gamma-nickel(II) orthosilicate, substitutional C impurity at the Ni site (CNi), site fraction 1/16 | r2SCAN | M_tot per cell: 30 Bohr magnetons | maximum site-projected spin moment: 1.690 Bohr magnetons
orthorhombic Ca2VO3 (Immm, No. 71), substitutional N impurity at the O site (N(O)) (site 1 of 2), site fraction 1/24 | PBEsol | M_tot per cell: 1 Bohr magnetons | maximum site-projected spin moment: 2.105 Bohr magnetons
orthorhombic zinc silicon nitride (Pna21, No. 33), substitutional Fe impurity at the Si site (FeSi), 12.5% Fe-doped | r2SCAN | M_tot per cell: 4 Bohr magnetons | maximum site-projected spin moment: 3.131 Bohr magnetons
monoclinic InGa4Al3N8 (Cm, No. 8), neutral Al vacancy defect (VAl) (site 2 of 3), cell size N_atoms = 32 | PBEsol (remark: doubtful: the moment doesn't fit the electron count, so bands are partly filled on this k-mesh) | M_tot per cell: 2.5 Bohr magnetons | maximum site-projected spin moment: 0.498 Bohr magnetons
monoclinic YLuGe2O7 (C2, No. 5), substitutional H impurity at the O site (HO) (site 3 of 4), site fraction 1/21 | PBEsol | M_tot per cell: 0.999 Bohr magnetons | maximum site-projected spin moment: 0.086 Bohr magnetons
AgC4N3 (Ima2), As substituting for C (site 3 of 3), 1 in 32 | BEEF-vdW | M_tot per cell: 1 Bohr magnetons | maximum site-projected spin moment: 0.323 Bohr magnetons
Cu2CrS4, neutral antisite Cu on the S sublattice (CuS) in a sheet, cell size N_atoms = 28 | r2SCAN | M_tot per cell: 1 Bohr magnetons | maximum site-projected spin moment: 0.828 Bohr magnetons
Zr2Sn3S5Se5 (P3m1), Cl substituting for S (site 3 of 5), 1 in 15 | r2SCAN+D3(BJ) (remark: doubtful: the moment doesn't fit the electron count, so bands are partly filled on this k-mesh) | M_tot per cell: 0.624 Bohr magnetons | maximum site-projected spin moment: 0.115 Bohr magnetons
ScIn3Al4N8 (P3m1), Cd substituting for Al (site 2 of 4), 25% Cd | DD-r2SCANH (remark: doubtful) | M_tot per cell: 0.359 Bohr magnetons | maximum site-projected spin moment: 0.206 Bohr magnetons
Mg2AlBiO6 (R3), neutral Bi vacancy, 40-atom cell | r2SCAN+rVV10 | M_tot per cell: 5 Bohr magnetons | maximum site-projected spin moment: 0.700 Bohr magnetons
cubic RuIr3 (Pm-3m, No. 221), substitutional Fe impurity at the Ir site (FeIr), site fraction 1/24 | r2SCAN+rVV10 (remark: doubtful) | M_tot per cell: 2.88 Bohr magnetons
Mg3N2 (Ia-3), W substituting for Mg, 1 in 24 | BLYP | M_tot per cell: 1.99 Bohr magnetons | maximum site-projected spin moment: 1.142 Bohr magnetons
monoclinic In3Ga2AlP6 (Pm, No. 6), neutral In vacancy defect (VIn) (site 3 of 3), cell size N_atoms = 24 | r2SCAN (remark: doubtful) | M_tot per cell: 0.985 Bohr magnetons
trigonal In7NiSe8 (P3m1, No. 156), near configuration | rVV10 (remark: doubtful: the moment doesn't fit the electron count, so bands are partly filled on this k-mesh) | M_tot per cell: 3.178 Bohr magnetons | maximum site-projected spin moment: 1.081 Bohr magnetons
chalcopyrite CuGaSe2 (I-42d), Pt substituting for Cu, 10% Pt | PBEsol (remark: doubtful) | M_tot per cell: 0.182 Bohr magnetons | maximum site-projected spin moment: 0.058 Bohr magnetons
tetragonal GaAl2N3 (I-4m2, No. 119), neutral N vacancy defect (VN) (next to 4 Al), cell size N_atoms = 54 | r2SCAN | M_tot per cell: 1 Bohr magnetons | maximum site-projected spin moment: 0.028 Bohr magnetons
chalcopyrite AgInS2 (I-42d), Rh substituting for In, 1 in 8 | PBEsol (remark: doubtful: the moment doesn't fit the electron count, so bands are partly filled on this k-mesh) | M_tot per cell: 0.834 Bohr magnetons | maximum site-projected spin moment: 0.363 Bohr magnetons
wolframite-type gallium orthotantalate, substitutional H impurity at the O site (HO) (next to 2 Ga and 1 Ta), site fraction 1/16 | r2SCAN | M_tot per cell: 1 Bohr magnetons
CoAl11 (P-3m1), neutral Al-on-Co antisite, 48-atom cell | r2SCAN (remark: doubtful) | M_tot per cell: 1.68 Bohr magnetons
Ruddlesden–Popper Sr3Ti2O7 (I4/mmm), Bi substituting for Ti, 1 in 8 | MVS (remark: doubtful: the moment doesn't fit the electron count, so bands are partly filled on this k-mesh) | M_tot per cell: 0.795 Bohr magnetons | maximum site-projected spin moment: 0.197 Bohr magnetons
karrooite (magnesium dititanate) (Cmcm, No. 63), substitutional Fe impurity at the Mg site (FeMg), site fraction 1/6 | r2SCAN | M_tot per cell: 4 Bohr magnetons | maximum site-projected spin moment: 3.570 Bohr magnetons
trigonal MgZn2Se2Te (P3m1, No. 156), substitutional Bi impurity at the Se site (BiSe) (site 4 of 4), site fraction 1/12 | r2SCAN (remark: doubtful: the moment doesn't fit the electron count, so bands are partly filled on this k-mesh) | M_tot per cell: 0.750 Bohr magnetons | maximum site-projected spin moment: 0.174 Bohr magnetons
orthorhombic Rb2AsP2 (Fmmm, No. 69), neutral Rb vacancy defect (VRb) (8-fold site), cell size N_atoms = 50 | r2SCAN+D3(BJ) (remark: doubtful: the moment doesn't fit the electron count, so bands are partly filled on this k-mesh) | M_tot per cell: 0.641 Bohr magnetons | maximum site-projected spin moment: 0.022 Bohr magnetons
monoclinic NaCuMnSe2 (Cm, No. 8), substitutional Zn impurity at the Cu site (ZnCu), site fraction 1/6 | HSE06 (remark: doubtful) | M_tot per cell: 0.000 Bohr magnetons | maximum site-projected spin moment: 4.372 Bohr magnetons
monoclinic Ga4Al3N3P4 (Cm, No. 8), neutral Al vacancy defect (VAl) (next to 1 N), cell size N_atoms = 42 | r2SCAN+D4 (remark: doubtful) | M_tot per cell: 0.323 Bohr magnetons | maximum site-projected spin moment: 0.024 Bohr magnetons
SrPdF6 (R-3), neutral F vacancy, 32-atom cell | r2SCAN | M_tot per cell: 1 Bohr magnetons | maximum site-projected spin moment: 0.615 Bohr magnetons
monoclinic HfZrS2Se2 (P2/m, No. 10), substitutional Bi impurity at the Se site (BiSe) (next to 3 Zr), site fraction 1/8 | HSE06+D3(BJ) (remark: doubtful) | M_tot per cell: 0.500 Bohr magnetons | maximum site-projected spin moment: 0.136 Bohr magnetons
tetragonal AgCd2AlS4 (I-42m, No. 121), substitutional Hg impurity at the Al site (HgAl), site fraction 1/4 | LDA (remark: doubtful: the moment doesn't fit the electron count, so bands are partly filled on this k-mesh) | M_tot per cell: 0.574 Bohr magnetons | maximum site-projected spin moment: 0.079 Bohr magnetons
triclinic Cs2Al2As2O9 (P-1, No. 2), substitutional Si impurity at the As site (SiAs), site fraction 1/4 | LMBJ | M_tot per cell: 1 Bohr magnetons | maximum site-projected spin moment: 0.772 Bohr magnetons
cubic barium difluoride, substitutional Cs impurity at the Ba site (CsBa), site fraction 1/8 | r2SCAN | M_tot per cell: 1 Bohr magnetons | maximum site-projected spin moment: 0.079 Bohr magnetons
rhombohedral LiOsF6 (R-3, No. 148), substitutional Cl impurity at the F site (ClF), 16.7% Cl-doped | TASK | M_tot per cell: 3 Bohr magnetons | maximum site-projected spin moment: 2.409 Bohr magnetons
stannite copper zinc tin selenide, substitutional W impurity at the Sn site (WSn), site fraction 1/4 | PBEsol (remark: doubtful: the moment doesn't fit the electron count, so bands are partly filled on this k-mesh) | M_tot per cell: 1.259 Bohr magnetons | maximum site-projected spin moment: 0.751 Bohr magnetons